DFT results

Crystal & System & Functional & V‡ per cation site [Å3] & c/a ratio at the transition state & Calculated VBM–CBM gap (at the transition state) [eV] \\
\hline
wurtzite AlN with Ca on 16.7% of the cation sites and Zr on 16.7% of the cation sites & (0001) film at +2% biaxial strain, one quasi-random Al32Ca8Zr8N48 cell, lowest unconstrained path found for polarization reversal in 48 formula units & r²SCAN+rVV10 & 24.75 & 1.491 & 2.3 \\